crystal	space group	system	functional	remark	result
tetragonal Ge2O7Y2	-	conduction-band electrons	r2SCAN + SOC	-	highest power factor over relaxation time (300 K) 2.9 ×10¹⁰ W/(m K² s); highest power factor over relaxation time (600 K) 8.0 ×10¹⁰ W/(m K² s); highest power factor over relaxation time (900 K) 14 ×10¹⁰ W/(m K² s)
orthorhombic Ag2CaGeSe4	I222, orthorhombic	conduction-band electrons	r2SCAN + SOC	The undoped crystal's own electrons and holes change the coefficient by 10 μV/K or more up to 10¹⁸ per cm³ at 300 K, up to 10¹⁹ at 600 K and up to 10²⁰ at 900 K, and the second set's often at heavier doping and lower temperature too. Those values hang on the gap, and on giving electrons and holes the same relaxation time. r2SCAN usually makes a gap too narrow. HSE06 gives these bands a gap of 0.63 eV	highest power factor over relaxation time (with a coefficient of at least 100 microvolt per K, 300 K) 4.9 ×10¹⁰ W/(m K² s); highest power factor over relaxation time (with a coefficient of at least 100 microvolt per K, 600 K) 14 ×10¹⁰ W/(m K² s); highest power factor over relaxation time (with a coefficient of at least 100 microvolt per K, 900 K) 35 ×10¹⁰ W/(m K² s)